DFT results

Q: What does r2SCAN+rVV10 give for the band of the Ga-O stretch of OH bonded to Ga (mixed with the bend of OH bonded to two Zn; the lower in wavenumber of 2 such; one mode per cell) on amorphous InGaZnO4 slab bearing 6.9 OH per square nanometer of surface (cell area 1.2 nm²) (remark: one small patch, and a learned potential made the glass)?
A: The average length of the stretching bonds is 1.824 angstrom, the axial component of the bond's Cartesian interatomic force constant is 16.5 eV/Å² and the share of the assigned vibration in the band is 49 %.